crystal  symmetry  functional  result
orthorhombic strontium calcium fluoride Sr2CaF6  Immm, #71  r2SCAN  pressure coefficient of the band gap dE_g/dP 68.4 meV/GPa; computed ∂Eg/∂(ln V) -5.38 eV; computed direct-gap volume deformation potential aV -5.53 eV; bulk modulus (K) 78.7 GPa
Cu2TiF8  C2/m  r2SCAN+rVV10  pressure coefficient of the band gap dE_g/dP -51.6 meV/GPa; computed ∂Eg/∂(ln V) 2.08 eV; computed direct-gap volume deformation potential aV 2.20 eV; d ln μ/d ln V of the magnetic moment μ 0.11; bulk modulus (K) 40.3 GPa
K2LiCoH6  P-3m1  r2SCAN  pressure coefficient of the band gap dE_g/dP 62.0 meV/GPa; computed ∂Eg/∂(ln V) -1.24 eV; computed direct-gap volume deformation potential aV -1.27 eV; bulk modulus (K) 20.0 GPa
monoclinic gold ruthenium fluoride AuRuF6  C2/m, #12  r2SCAN+rVV10  pressure coefficient of the band gap dE_g/dP -52.0 meV/GPa; computed ∂Eg/∂(ln V) 1.52 eV; computed direct-gap volume deformation potential aV 1.44 eV; d ln μ/d ln V of the magnetic moment μ 0.13; bulk modulus (K) 29.2 GPa